[PBEsol ΔSCF on r2SCAN+rVV10 geometries] bare β-Si3N4(10-10), C atom (bonded to 3 H and N; one of 2 alike) of intact adsorbed SiMe3(NMe2), coverage 0.76 per nm² (remark: not checked against measurements; a bond of the surface opens): ΔE_B(C 1s) relative to C bound to one N and 3 H in gaseous (CH3)3SiN(CH3)2 = 1.01 eV
[r2SCAN ΔSCF on r2SCAN+rVV10 geometries] hydroxylated α-Al2O3(0001), with 15.3 bridging OH per nm², C atom (in a molecule with no bond to the surface; bonded to N and 2 C; C-N 1.36 Å, C-C 1.40 to 1.41 Å) of intact adsorbed benzotriazole, coverage 0.73 per nm² (remark: not checked against measurements): core-level C 1s binding-energy shift (relative to C bonded to N and 2 C in gaseous benzotriazole, 1.36, 1.39 and 1.41 Å from its heavy neighbours) = -1.33 eV, initial-state part of the C 1s shift (relative to C bonded to N and 2 C in gaseous benzotriazole, 1.36, 1.39 and 1.41 Å from its heavy neighbours) = -0.48 eV, final-state (screening) part of the C 1s shift (relative to C bonded to N and 2 C in gaseous benzotriazole, 1.36, 1.39 and 1.41 Å from its heavy neighbours) = -0.85 eV
[r2SCAN ΔSCF on r2SCAN+rVV10 geometries] bare Si(100), with buckled dimers (p(2×2)), C atom (in C2H6N; bonded to 3 H and N; one of 2 alike) of reacted Ta(NMe2)5 (split into C6H18N3Ta (on Si) and 2 × C2H6N (on Si)), coverage 0.85 per nm² (remark: not checked against measurements; other products may be lower): C 1s BE shift, ref. C bonded to 3 H and N in gaseous Ta(NMe2)5 = -0.25 eV, initial-state part of the C 1s shift (relative to C bonded to 3 H and N in gaseous Ta(NMe2)5) = 1.38 eV
[RPBE ΔSCF on r2SCAN+rVV10 geometries] Ir(111) with a quarter monolayer of O adsorbed at fcc hollows in a (2×2) pattern, C atom (bonded to H, 2 C and Ir; C-C 1.45 to 1.53 Å, C-Ir 2.17 Å) of intact adsorbed (1,3-cyclohexadiene)(methylcyclopentadienyl)iridium, 0.98 nm⁻² coverage (remark: not checked against measurements; partly dissociated, with a bond stretched by over 18%; a bond of the surface opens): core-level C 1s binding-energy shift (relative to C bonded to H, 2 C and Ir in gaseous Ir(MeCp)(chd), 1.44, 1.44 and 2.18 Å from its heavy neighbours, after adding the adsorbate-free surface's work function) = -0.89 eV
[r2SCAN ΔSCF on r2SCAN+rVV10 geometries] bare Ru(0001), C atom (bonded to H, 2 C and Hf, and to Ru of the surface) of intact adsorbed Hf(MeCp)2Me(OMe), coverage 0.63 per nm² (remark: not checked against measurements; partly dissociated, with a bond stretched by over 18%; at best metastable, as a reacted form is lower): core-level C 1s binding-energy shift (relative to C bonded to H, 2 C and Hf in gaseous Hf(MeCp)2Me(OMe), a mean over 4 such atoms, after adding the adsorbate-free surface's work function) = -0.17 eV, initial-state part of the C 1s shift (relative to C bonded to H, 2 C and Hf in gaseous Hf(MeCp)2Me(OMe), a mean over 4 such atoms, after adding the adsorbate-free surface's work function) = 2.06 eV, final-state (screening) part of the C 1s shift (relative to C bonded to H, 2 C and Hf in gaseous Hf(MeCp)2Me(OMe), a mean over 4 such atoms, after adding the adsorbate-free surface's work function) = -2.23 eV
[HSE06 ΔSCF on r2SCAN+rVV10 geometries] hydroxylated monoclinic ZrO2(-111) surface (4.5 bridging OH/nm²), C atom (bonded to 3 H and C) of intact adsorbed BuOH, 0.75 nm⁻² coverage (remark: not checked against measurements; a bond of the surface opens): core-level C 1s binding-energy shift (relative to C bonded to 3 H and C in gaseous BuOH) = -0.65 eV
[r2SCAN ΔSCF on r2SCAN+rVV10 geometries] bare Cu2O(111), C atom (in C11H19O2; bonded to O and 2 C; one of 2 alike) of reacted 2,2,6,6-tetramethyl-3,5-heptanedione (enol) (split into C11H19O2 (on Cu) and H (on O)), coverage 0.81 per nm² (remark: not checked against measurements; another termination may be more stable; the surface is metastable, as it has a lower form; includes a rearrangement of the slab; other products may be lower; less sure, as electrons probably drifted into a level that the hole pulls down): core-level C 1s binding-energy shift (relative to C bonded to O and 2 C in gaseous Hthd, a mean over 2 such atoms) = -0.65 eV, final-state (screening) part of the C 1s shift (relative to C bonded to O and 2 C in gaseous Hthd, a mean over 2 such atoms) = -1.84 eV
[r2SCAN ΔSCF on r2SCAN+rVV10 geometries] hydroxylated anatase TiO2(001), with 4.7 terminal OH per nm², C atom (bonded to H and 2 C) of intact adsorbed acetylacetone (enol), coverage 0.78 per nm² (remark: not checked against measurements; the real surface's full reconstruction is left out): C 1s CLS vs. gaseous acetylacetone (C site bonded to H and 2 C) = 0.19 eV, initial-state part of the C 1s shift (relative to C bonded to H and 2 C in gaseous Hacac) = 1.35 eV, final-state (screening) part of the C 1s shift (relative to C bonded to H and 2 C in gaseous Hacac) = -1.16 eV
[RPBE ΔSCF on r2SCAN+rVV10 geometries] bare Pt(111), C atom (in CO; bonded to O, and to Pt of the surface) of reacted Mo(CO)6 (split into C5MoO5 (on Pt) and CO (on Pt)), coverage 0.94 per nm² (remark: not checked against measurements; other products may be lower): C 1s core-level shift (work function of the adsorbate-free surface added) with respect to C bound to O and Mo in gaseous molybdenum hexacarbonyl = -1.09 eV
[HSE06 ΔSCF on r2SCAN+rVV10 geometries] hydroxylated monoclinic HfO2(-111), with 2.3 terminal OH and 2.3 bridging OH per nm², C atom (bonded to 3 H and C; one of 2 alike) of intact adsorbed SiH3(NEt2), coverage 0.76 per nm² (remark: not checked against measurements): core-level C 1s binding-energy shift (relative to C bonded to 3 H and C in gaseous SiH3(NEt2)) = -0.95 eV
[RPBE ΔSCF on r2SCAN+rVV10 geometries] adsorbate-free W (110) facet, C atom (bonded to 2 H and C, and to 3 W of the surface; one of 2 alike) of intact adsorbed (2,4-dimethylpentadienyl)(ethylcyclopentadienyl)ruthenium, 0.88 nm⁻² coverage (remark: not checked against measurements; partly dissociated, with a bond stretched by over 18%): core-level C 1s binding-energy shift (relative to C bonded to 2 H, C and Ru in gaseous Ru(EtCp)(dmpd), after adding the adsorbate-free surface's work function) = 0.21 eV
[r2SCAN ΔSCF on r2SCAN+rVV10 geometries] (10-10) surface of AlN with one NH2 group bound to each outermost aluminum atom and one hydrogen atom to each outermost nitrogen atom, C atom (in C6H18HfN3; bonded to 3 H and N; one of 6 alike) of the adsorbed product of the step N-H* + Hf(NMe2)4 → N-Hf(NMe2)3* + HNMe2, 1.08 nm⁻² coverage (remark: not checked against measurements; the product may have lower forms): C 1s core-level shift (CLS) vs. C bonded to 3 H and N in gas-phase TDMAH, averaged over 8 such atoms = -1.47 eV, ΔE_IS(C 1s) relative to C bonded to 3 H and N in gaseous Hf(NMe2)4, averaged over 8 such atoms = -0.56 eV, C 1s CLS final-state contribution (ref. C bonded to 3 H and N, gaseous Hf(NMe2)4, mean over 8 such atoms) = -0.91 eV
[PBEsol ΔSCF on r2SCAN+rVV10 geometries] Mo(110) surface with a 1/2 ML (2×1) oxygen overlayer in threefold sites, C atom (in C3H8N; bonded to 3 H and C) of reacted Hf(NEtMe)4 (split into C9H24HfN3 (on Mo and O) and C3H8N (on Mo)), 0.55 nm⁻² coverage (remark: not checked against measurements; other products may be lower): core-level C 1s binding-energy shift (relative to C bonded to 3 H and C in gaseous Hf(NEtMe)4, after adding the adsorbate-free surface's work function) = -0.24 eV
[r2SCAN ΔSCF on HSE06 geometries] 4H-SiC/SiO2 heterostructure formed on the polar faces, C atom (bonded to 3 Si at 1.78 to 1.79 Å; 1.9 Å from the defect's centre; 6.4 Å into the 4H-SiC from the interface at the Si face (0001) of 4H-SiC) at a Si vacancy (charge -2; 5.8 Å into the 4H-SiC from the interface at the Si face (0001) of 4H-SiC) in a stack (remark: atoms' shifts narrowly missed their lab check; one small model of the interface): C 1s BE shift vs. the same atom without the defect = -2.61 eV
[r2SCAN ΔSCF on r2SCAN+rVV10 geometries] α-cristobalite SiO2(101) surface with 4.9 single silanol groups per nm², C atom (in C12H31AlN3; bonded to 3 H and C; 1.6 Å above the adsorbate-free surface's top heavy atom; one of 3 alike) of reacted Al(NEt2)3 (turned into C12H31AlN3 (with H from the slab, on O)), 0.61 nm⁻² coverage (remark: not checked against measurements; other products may be lower): core-level C 1s binding-energy shift (relative to C bonded to 3 H and C in gaseous Al(NEt2)3) = -0.10 eV
[all-electron r2SCAN ΔSCF on r2SCAN+rVV10 geometries] gaseous acetonitrile (MeCN), C atom (bonded to 3 H and C), isolated gas-phase molecule: C 1s binding energy shift relative to C bonded to 4 H in gas-phase CH4 = 1.95 eV
[PBEsol ΔSCF on r2SCAN+rVV10 geometries] bare β-Ga2O3(010), C atom (in C2H6Ga; bonded to 3 H and Ga; C-Ga 1.94 Å) of reacted GaMe3 (split into C2H6Ga (on O) and CH3 (on Ga)), coverage 0.73 per nm² (remark: not checked against measurements; the surface is metastable, as it has a lower form; other products may be lower): C 1s XPS chemical shift vs. gas-phase Ga(CH3)3 (C bonded to 3 H and Ga) = -0.28 eV
[r2SCAN ΔSCF on r2SCAN+rVV10 geometries] bare Ti(0001), C atom (in C2H5O; bonded to 2 H, O and C) of reacted EtOH (split into C2H5O (on Ti) and H (on Ti)), coverage 0.84 per nm² (remark: not checked against measurements; other products may be lower): core-level C 1s binding-energy shift (relative to C bonded to 2 H, O and C in gaseous EtOH, after adding the adsorbate-free surface's work function) = -1.12 eV, initial-state part of the C 1s shift (relative to C bonded to 2 H, O and C in gaseous EtOH, after adding the adsorbate-free surface's work function) = 1.65 eV, final-state (screening) part of the C 1s shift (relative to C bonded to 2 H, O and C in gaseous EtOH, after adding the adsorbate-free surface's work function) = -2.77 eV
[r2SCAN ΔSCF on r2SCAN+rVV10 geometries] Si0.5Ge0.5(100) with OH and H coadsorbed at the Si and Ge sites, respectively, of every dimer, on alternate sides of the row, C atom (in C2H5Zn; bonded to 2 H, C and Zn) of the adsorbed product of the step O-H* + ZnEt2 → O-ZnEt* + C2H6, 0.82 nm⁻² coverage (remark: not checked against measurements; one random arrangement of the alloy; the product may have lower forms): C 1s BE shift from C bonded to 2 H, C and Zn in gaseous ZnEt2 = -0.52 eV, initial-state C 1s core-level binding-energy shift relative to C bonded to 2 H, C and Zn in ZnEt2(g) = 0.79 eV, final-state (screening) part of the C 1s shift (relative to C bonded to 2 H, C and Zn in gaseous ZnEt2) = -1.31 eV
[PBEsol ΔSCF on r2SCAN+rVV10 geometries] bare, unpassivated (110) RuAl, C atom (bonded to 3 H and N; C-N 1.44 Å; one of 2 alike) of intact adsorbed Ti(NMe2)4, 1.00 nm⁻² coverage (remark: not checked against measurements): core-level C 1s binding-energy shift (relative to C bonded to 3 H and N in gaseous Ti(NMe2)4, a mean over 8 such atoms, after adding the adsorbate-free surface's work function) = -0.60 eV
[PBEsol ΔSCF on r2SCAN+rVV10 geometries] bare (010) surface of NiSi (space group Pnma, b < a and b < c), C atom (in C6H18N3Sn; bonded to 3 H and N; one of 6 alike) of reacted Sn(NMe2)4 (split into C6H18N3Sn (on Ni and Si) and C2H6N (on Si)), 0.44 nm⁻² coverage (remark: not checked against measurements; the thin slab distorts; the surface is metastable, as it has a lower form; other products may be lower): Fermi-referenced carbon 1s binding energy plus the adsorbate-free surface's work function, minus the 1s binding energy of carbon bonded to 3 H and N in gaseous Sn(NMe2)4 = -0.67 eV
[PBEsol ΔSCF on r2SCAN+rVV10 geometries] bare Co(0001), C atom (bonded to 3 H and C; one of 3 alike) of intact adsorbed GaEt3, coverage 1.19 per nm² (remark: not checked against measurements; at best metastable, as a reacted form is lower): ΔBE (C 1s, adsorbate-free surface WF added) vs. C bonded to 3 H and C in TEGa gas = -1.08 eV
[RPBE ΔSCF on r2SCAN+rVV10 geometries] adsorbate-free Cu (111) facet, C atom (in C6H14N; bonded to H, N and 2 C; one of 2 alike) of the adsorbed product of the step SiH3(NiPr2) → SiH3* + NiPr2*, 1.14 nm⁻² coverage (remark: not checked against measurements; the product may have lower forms): core-level C 1s binding-energy shift (relative to C bonded to H, N and 2 C in gaseous SiH3(NiPr2), after adding the adsorbate-free surface's work function) = -1.60 eV
[PBEsol ΔSCF on r2SCAN+rVV10 geometries] bare cubic TaN(100), distorted, C atom (bonded to 3 H and Ga, and to Ta of the surface; one of 2 alike) of intact adsorbed GaMe3, coverage 0.65 per nm² (remark: not checked against measurements; the thin slab distorts; the surface is metastable, as it has a lower form; the slab is probably too thin, so it may be 0.4 eV off): ΔBE(C 1s) vs. C bonded to 3 H and Ga in GaMe3(g) (adsorbate-free surface work function added) = -1.43 eV